DFT results

tetragonal ordered CoSi0.5Ge0.5 [P4/mmm], -1% uniaxial strain along [110] | LDA (VWN) | density of states within about 0.2 eV of the Fermi energy 0.876 states/eV per atom | mean Fermi speed 2.916 10⁵ m/s | spin polarisation near the Fermi level -40.63 % | highest spin magnetic moment among all atomic sites 0.474 μB